Simulation summary

PBEsol predicts that In3PAs2 in Cmc21 has a heat of formation of -0.19 eV per atom.
LDA predicts that tetragonal TiWO<sub>4</sub> in I-4m2 (constrained to the NbWO<sub>4</sub> lattice) has an average DOS within approximately ±0.2 eV of the Fermi level of 0.391 states/eV per atom.
PET-MAD-S 1.6 (machine-learned potential) predicts that rhombohedral TiHfCN in R3m (uniaxially strained by +1% along [11-20]) has a ΔE vs. the undeformed cell of 1.218 meV/atom and an applied uniaxial stress (σ > 0 for tension) of 3.728 GPa.
MACE-MPA-0 (machine-learned potential) predicts that hexagonal HfSiC<sub>2</sub> in P6<sub>3</sub>mc has a bulk modulus of 154 GPa.
PBE gives Sn2HfZrO6 in P4mm (remark: doubtful: it includes the strain energy of another functional's geometry) a heat of formation of -2.56 eV per atom.
MACE-MPA-0 (machine-learned potential) predicts that Zr2Ti3N5 in R-3m (-3% biaxial strain in the (0001) plane) has a mean atomic volume of 10.3 Å3/atom.
LDA gives Fe2Ni4GeSi in P4/mmm (+2% biaxial strain in the (001) plane, other dimensions held) a mean distance to the closest neighbouring atom of 2.472 Å, a shortest center-to-vertex distance in the Fe coordination polyhedron of 2.456 Å and a maximum distance from Fe to its first-shell neighbors of 2.525 Å.
PBEsol+SOC predicts that monoclinic Ge<sub>7</sub>Se<sub>6</sub>Te in C2/m (remark: doubtful: the gap is so narrow that the bands may be crossed or inverted) has a theoretical minimum vertical band gap of 0.064 eV.
MACE-MPA-0 (machine-learned potential) gives orthorhombic ScTaO<sub>4</sub> in Cmmm a bulk modulus of 187 GPa.
PBE predicts that cubic TiPtAl<sub>2</sub> in Fm-3m (uniaxially strained by -1% along [110]) has an average DOS within approximately ±0.2 eV of the Fermi level of 0.672 states/eV per atom, a ⟨v<sub>F</sub>⟩ of 2.887 10⁵ m/s, a spin polarization near the Fermi level of 64.60 %, a largest on-site spin moment of 1.322 μ_B, a ΔE vs. the undeformed cell of 0.674 meV/atom and an applied uniaxial stress (σ > 0 for tension) of -1.443 GPa.
PBEsol predicts that trigonal Mg<sub>2</sub>GeO<sub>4</sub> in P-3m1 has a bulk modulus of 113 GPa. In experiments on Mg2GeO4 (phase not stated), the bulk modulus is 179 GPa.
PBE gives CsCl-type CoSi (remark: doubtful: it includes the strain energy of another functional's geometry) a ΔE (vs. P213 phase) of 205.8 meV/atom.
r²SCAN+rVV10 gives tetragonal ZnSnO<sub>2</sub> in P4mm a theoretical minimum vertical band gap of 1.999 eV.
PBEsol gives tetragonal Sr<sub>2</sub>MgWO<sub>6</sub> in I4/m ((001) plane strained biaxially by -3%) an electron effective mass m* of 1.27 m_0.
r2SCAN predicts that trigonal ordered Cd<sub>0.875</sub>Zn<sub>0.125</sub>Se in P3m1 has a heat of formation of -0.75 eV per atom.
GFN1-xTB (tight binding) predicts that SnSi4Ge5 in I-4 (remark: doubtful) has an electron effective mass m* of 0.32 m_0.
PET-OMAD-S (machine-learned potential) gives Zn2SSe in R3m a bulk modulus of 69 GPa.
r2SCAN gives orthorhombic Fe<sub>2</sub>CoPt<sub>2</sub>Ir<sub>3</sub> in Pmm2 a net magnetic moment μ of 1.13 μB/atom.
LDA gives cubic La<sub>3</sub>Al in Pm-3m (remark: doubtful) a ⟨v<sub>F</sub>⟩ of 3.099 10⁵ m/s.
SevenNet-l3i5 (machine-learned potential) gives rock-salt SiC in Fm-3m a VRH shear modulus G of 187.8 GPa, a Hill Young's modulus E<sub>H</sub> of 467.1 GPa, a ΔE (vs. R3m phase) of 745.8 meV/atom, a Poisson's ratio ν<sub>H</sub> in the Hill approximation of 0.244, an isotropic aggregate V<sub>P</sub> of 11.76 km/s and a transverse sound velocity v<sub>t</sub> of the polycrystalline aggregate of 6.848 km/s. In the lab, SiC (P63mc) shows a transverse speed of sound of 7.64 km/s (ceramic, pressureless sintered Enhanced Hexoloy, residual porosity, density 3.156 g/cm3, ultrasonic). In the lab, SiC (alpha, P63mc) shows a shear modulus of 186 GPa (293 K). In the lab, SiC (phase not stated) shows a Poisson's ratio of 0.14 (ceramic grade SiC-2) and a longitudinal speed of sound of 12021 m/s (ceramic, direct sintered, density 3.147 g/cm3, ultrasonic). In the lab, SiC (α, P63mc) shows a Young's modulus of 400 GPa (ceramic, sintered).
PBEsol gives orthorhombic Hf<sub>2</sub>ZrMoO<sub>8</sub> in Pmm2 a largest on-site spin moment of 1.711 μ_B.
PET-OMat-S (machine-learned potential) predicts that Cr2AgTe4 in Fd-3m (+1% biaxial strain in the (001) plane, other dimensions held) has a ΔE vs. the undeformed cell of 1.795 meV/atom and an avg. in-plane stress (+ = tension) of 0.986 GPa.
r2SCAN predicts that Cr3Ir in Pm-3n (+1.6% uniaxial strain along [110], other dimensions held) has an average DOS within approximately ±0.2 eV of the Fermi level of 1.466 states/eV per atom and an applied uniaxial stress (σ > 0 for tension) of 6.644 GPa.
r2SCAN predicts that orthorhombic Fe<sub>3</sub>Ni<sub>5</sub> in Pmm2 ((001) plane strained biaxially by +1%) has a net magnetic moment μ of 1.51 μB/atom.
PBEsol gives wurtzite MgS in P63mc (-1.6% biaxial strain in the (0001) plane) an ε<sub>zz</sub> (z normal to the (0001) plane) of 1.718 %.
AM05 predicts that tetragonal RbCuAlN<sub>2</sub> in P-4m2 ((001) plane strained biaxially by +1%) has an average DOS within approximately ±0.2 eV of the Fermi level of 0.608 states/eV per atom, a spin polarization near the Fermi level of 14.94 % and a largest on-site spin moment of 0.154 μ_B.
LDA predicts that trigonal GaAlBP<sub>3</sub> in P3m1 (remark: doubtful) has an electron effective mass m* of 0.41 m_0.
r2SCAN predicts that cubic LuRu<sub>3</sub>C in Pm-3m ((110) plane strained biaxially by -1.2%) has a mean atomic volume of 13.6 Å3/atom.
r2SCAN predicts that orthorhombic HfZr<sub>2</sub>MoO<sub>8</sub> in Pmm2 (remark: doubtful: it includes the strain energy of another functional's geometry) has a heat of formation of -3.33 eV per atom.
r²SCAN+D3(BJ)-ATM predicts that Sc2TaNbO8 in I-4 (-3% biaxial strain in the (001) plane) (remark: doubtful) has a hole effective mass (harmonic mean over directions) of 1.638 m_0.
PBE predicts that orthorhombic ordered Sn<sub>0.5</sub>Si<sub>1.5</sub>GeC in Cmm2 (under 5 GPa) has an average DOS within approximately ±0.2 eV of the Fermi level of 0.195 states/eV per atom.
PBE0@PBE gives rhombohedral Ag<sub>2</sub>AlBZrO<sub>6</sub> in R3m (constrained to the K<sub>2</sub>AlBZrO<sub>6</sub> lattice) a theoretical minimum vertical band gap of 3.182 eV.